Computed values

According to r²SCAN, a Ga atom (bonded to 5 O; 2.85 Å from the defect) at interstitial H (charge -1; as a hydroxyl; nearest metals Zn at 2.6 Å, In at 2.8 Å, Ga at 2.9 Å, Ga at 2.9 Å and In at 3.1 Å) in underdense amorphous InGaZnO4 of density 5.53 g/cm³ (remark: not checked against measurements; a learned potential made the glass; it may ionize in a larger cell; metals trap two of the electrons, and in HSE06 such forms are almost never as stable as charge +1; without the cell's charged background, about 0.2 eV higher per unit of positive charge; with the core hole its sign may differ) has a Ga 1s binding energy shift without final-state effects, relative to the Ga average in the defect-free film of -0.54 eV and an initial-state Ga 1s core-level shift (CLS) from the same atom's binding energy in the pristine structure of 0.11 eV.
According to r²SCAN, an O atom (bonded to 1 Ga and 3 Zn at 1.86 to 2.14 Å) in In-Ga-Zn oxide (amorphous, 1:1:4 metal atomic ratio) (defect-free, quenched sample 3) (remark: such values missed their lab check; a learned potential made the glass) has an electric quadrupole coupling constant C_Q of the O-17 nucleus of -2.44 MHz and an EFG tensor asymmetry of 0.61.